r²SCAN+rVV10 with HSE06 band edges predicts that SrIn2O4(101) covered by NiSi(001), fit 4 (remark: this method failed a lab check: a barrier's change between two metals on one substrate) has an electron barrier of -0.110 eV and a hole barrier of 3.60 eV. r²SCAN+rVV10 with HSE06 band edges gives Ca2Ta2O7(100) covered by Nb3Te(100), fit 2 (remark: this method failed a lab check: a barrier's change between two metals on one substrate) an electron barrier of 1.42 eV and a hole barrier of 2.29 eV. r²SCAN+rVV10 with HSE06 band edges predicts that P21/c MoO2(10-1) on F-43m CuCl(110) (remark: this method failed a lab check: a barrier's change between two metals on one substrate) has an electron barrier of 1.54 eV and a hole barrier of 0.828 eV. r²SCAN with HSE06 band edges gives a Pb/ZnTe(001) stack (remark: this method failed a lab check: a barrier's change between two contacts on one III–V crystal; this method failed a lab check: a barrier's change between two nitrides or other such compounds on Si or Ge) an electron barrier of 1.18 eV and a hole barrier of 0.777 eV. r²SCAN+rVV10 with HSE06 band edges predicts that P4/nmm ZrSiSe(001) on P63/mmc YCuO2(10-10) (remark: this method failed a lab check: a barrier's change between two metals on one substrate) has an electron barrier of 1.87 eV and a hole barrier of 2.06 eV. r²SCAN+rVV10 with HSE06 band edges predicts that ScBO3(10-14) covered by TmAu(100), fit 2 (remark: this method failed a lab check: a barrier's change between two metals on one substrate; 4f levels left out) has an electron barrier of 0.964 eV and a hole barrier of 5.35 eV. r²SCAN with HSE06 band edges predicts that a Ni/AlAs(001) stack (remark: this method failed a lab check: a barrier's change between two contacts on one III–V crystal; this method failed a lab check: a barrier's change between two nitrides or other such compounds on Si or Ge) has an electron barrier of 0.928 eV and a hole barrier of 1.07 eV. r²SCAN with HSE06 band edges gives a Rh2Si/Si(111) stack an electron barrier of 0.647 eV and a hole barrier of 0.472 eV. r²SCAN+rVV10 with HSE06 band edges gives P-6m2 WN(0001) on Pmc21 ScAlN2(100) [wurtzite (11-20)] (remark: this method failed a lab check: a barrier's change between two metals on one substrate) an electron barrier of 1.89 eV and a hole barrier of 2.32 eV. r²SCAN+rVV10 with HSE06 band edges gives cubic C(111) covered by Pt(111), fit 4 (remark: this method failed a lab check: a barrier's change between two metals on one substrate) an electron barrier of 4.20 eV and a hole barrier of 1.10 eV. In the lab, Pt on C (diamond) shows a Schottky barrier for holes of 2 eV (film, boron-doped, oxidised surface). r²SCAN+rVV10 with HSE06 band edges gives SiSe2(010) covered by NbGe2(0001) (remark: this method failed a lab check: a barrier's change between two metals on one substrate) an electron barrier of 0.781 eV and a hole barrier of 1.88 eV. r²SCAN with HSE06 band edges gives an Au/ZnSe(110) stack (remark: this method failed a lab check: a barrier's change between two contacts on one III–V crystal; this method failed a lab check: a barrier's change between two nitrides or other such compounds on Si or Ge) an electron barrier of 1.13 eV and a hole barrier of 1.17 eV. In the lab, Au on ZnSe shows a Schottky barrier for electrons of 1.36 eV (300 K, vacuum cleaved, photoresponse) and a Schottky barrier for holes of 1.34 eV (interface Fermi level above valence band maximum).